Computed values

When ZrTa2Fe3 intermetallic (P4/mmm, no. 123) (biaxially strained by -1.2% in the (001) plane) is calculated with PBEsol, the volume per atom is 14.2 Å3/atom.
We ran MACE-MPA-0 (machine-learned potential) on Rb2MgMnF6 (rubidium magnesium manganese fluoride) (P4/mmm, no. 123) (remark: not the ground state) and found that its volume per atom is 15.3 Å3/atom.
We ran HSE06 on Ni3Ag2Cu2 intermetallic (C2/m, no. 12) (remark: doubtful: it relaxed to a cell whose proportions differ from the given one's by over 8%) and found that its volume per atom is 13.8 Å3/atom.
When ordered Mg0.75Zn0.25O (Pmmm, no. 47) is calculated with rSCAN, the volume per atom is 9.3 Å3/atom.
When Y4BSeS2 (Imma, no. 74) (Imma ordered phase, 46% dissimilar pairs) is calculated with PBEsol, the volume per atom is 20.8 Å3/atom.
When CoNi5Cu4 (P4/mmm) (-0.8% uniaxial strain along [100]) is calculated with CHGNet 0.3.0 (machine-learned potential), the volume per atom is 11.1 Å3/atom.
When Ta4Pd intermetallic (Fmmm, no. 69) is calculated with MACE-MPA-0 (machine-learned potential), the volume per atom is 17.6 Å3/atom.
We ran PET-MAD-S 1.6 (machine-learned potential) on Sc6AsN5 (P31m) (-0.5% biaxial strain in the (0001) plane) and found that its volume per atom is 15.8 Å3/atom.